We ran hybrid DFT (HSE06) on oxygen vacancy with incorporated fluorine near the interface between amorphous HfO2 and the amorphous InGaZnO4 beneath it (0.8 angstroms inside the InGaZnO4 (amorphous) from interface 1) (remark: one site in one model; a nearby site is lower; a lower state of another sort isn't counted; includes a wider rearrangement of the stack; a lower structure may be missing; not checked against measurements) and found that its binding energy E_b referenced to an isolated F atom, positive for a bound state, for the Fermi level at the valence band maximum of amorphous InGaZnO4 is 1.24 eV, its fluorine binding energy (positive when bound, relative to the free atom) for a midgap Fermi level in amorphous InGaZnO4 is 2.55 eV and its binding energy with respect to atomic F (positive = exothermic binding) at E_F = E_C of amorphous InGaZnO4 is 3.86 eV. When the aqueous conversion of [In(C5H10NO2S)(H2O)4]²⁺ (capped trigonal prismatic, singlet, ligand bound by 1 amine N, 1 carboxyl O and 1 thioether S) to [In(C5H10NO2S)(H2O)3]²⁺ (octahedral, singlet, ligand bound by 1 amine N, 1 carboxyl O and 1 thioether S) (balanced by liquid water; ligand, in any protonation state: L-methioninate) is calculated with ωB97M-V/SMD//B3LYP-D4 with 12 explicit outer waters and a learned potential's vibrations (remark: not checked against measurements; unsure by about 10 kJ/mol), the ΔG⦵ at 25 °C is 10.0 kJ mol⁻¹.